Simulation summary

Fe2Ru2Ir5 (space group C2/m); r2SCAN meta-GGA; field gradient Vzz (Fe) -0.90 ×10²¹ V/m²; field gradient's asymmetry (Fe) 0.19; field gradient Vzz (Ru) 0.65 ×10²¹ V/m²; field gradient's asymmetry (Ru) 0.51; quadrupole coupling size (Ru) 7.20 MHz; highest NQR line (Ru) 2.06 MHz
C7H4O6Ru (space group P2_1/c); r²SCAN+rVV10; field gradient Vzz (Ru) -9.39 ×10²¹ V/m²; field gradient's asymmetry (Ru) 0.85; quadrupole coupling size (Ru) 104 MHz; highest NQR line (Ru) 28.3 MHz
Cu2CdSiTeSe3 (space group Cm); r2SCAN meta-GGA; field gradient Vzz (Si) -0.29 ×10²¹ V/m²; field gradient's asymmetry (Si) 0.31; field gradient Vzz (Te) 38.8 ×10²¹ V/m²; field gradient's asymmetry (Te) 0.43
Rb2Pb2AsP (space group P3m1); r²SCAN+rVV10; field gradient Vzz (As) -7.13 ×10²¹ V/m²; field gradient's asymmetry (As) 0.00; quadrupole coupling size (As) 53.6 MHz; highest NQR line (As) 26.8 MHz; field gradient Vzz (P) -4.37 ×10²¹ V/m²; field gradient's asymmetry (P) 0.00